Task: estimate the r²SCAN on r²SCAN+rVV10 geometries result for Zn-doped γ-InSe (space group R3m), 2% Zn on the In sublattice, 3.4×10²⁰ cm⁻³ (bulk layered crystal, periodic array of neutral dopants, site beside 3 Se and 1 In (in its layer's lower half, along z), at the undoped r2SCAN+rVV10 lattice, site symmetry 3m) (remark: the same calculation in HSE06 missed its lab check; another form is close in energy, and other methods may prefer it).
Answer: change from spin-orbit coupling in the optical effective mass (undoped host with as many holes in rigid bands) 1 %

Task: estimate the r²SCAN on r²SCAN+rVV10 geometries result for 2H-WSe<sub>2</sub>:P (P63/mmc, [P] = 3.2×10²⁰ cm⁻³, 1% of Se sites) (neutral impurities arranged periodically in the bulk layered host, at the pure host's r2SCAN+rVV10 lattice constants) (remark: the same calculation in HSE06 missed its lab check).
Answer: change from spin-orbit coupling in the optical effective mass (undoped host with as many holes in rigid bands) -13 %

Task: estimate the r²SCAN result for Zn2SnO4 (P4122) with F on 6.25% of the O sites (3.1×10²¹ cm⁻³) (periodic array of neutral dopants, site beside 3 Zn and 1 Sn, at the undoped r2SCAN lattice, site symmetry 1) (remark: the same calculation in HSE06 missed its lab check; another form is close in energy, and other methods may prefer it).
Answer: change from spin-orbit coupling in the optical effective mass (undoped host with as many electrons in rigid bands) 0.0 %

Task: estimate the r²SCAN result for CdS:Br (wurtzite, P6₃mc) with Br replacing 1.39% of the S atoms (2.8×10²⁰ cm⁻³) (r2SCAN+rVV10-optimized lattice of the undoped material, ordered uncharged dopants) (remark: the same calculation in HSE06 missed its lab check).
Answer: change from spin-orbit coupling in the optical effective mass (undoped host with as many electrons in rigid bands) 0.0 %

Task: estimate the r²SCAN result for α-Ga<sub>2</sub>O<sub>3</sub> (R-3c) with a 3.12% Hf fraction on the Ga sublattice (1.3×10²¹ cm⁻³) (neutral dopants in a periodic supercell, undoped r2SCAN lattice parameters) (remark: the same calculation in HSE06 missed its lab check).
Answer: change from spin-orbit coupling in the optical effective mass (undoped host with as many electrons in rigid bands) 0.0 %

Q: What does r²SCAN give for InAlP2 (P-4m2) with Si on 3.12% of the Al sites (3.4×10²⁰ cm⁻³) (ordered alloy, periodic array of neutral dopants, at the undoped r2SCAN lattice) (remark: the same calculation in HSE06 missed its lab check)?
A: The change from spin-orbit coupling in the optical effective mass (undoped host with as many electrons in rigid bands) is 2 %.

Q: What does r²SCAN give for 3C-SiC (space group F-43m) doped with 3.0×10²¹ cm⁻³ Se occupying 6.25% of the C sites (neutral dopants in a periodic supercell, undoped r2SCAN lattice parameters) (remark: the same calculation in HSE06 missed its lab check)?
A: The change from spin-orbit coupling in the optical effective mass (undoped host with as many electrons in rigid bands) is 0.0 %.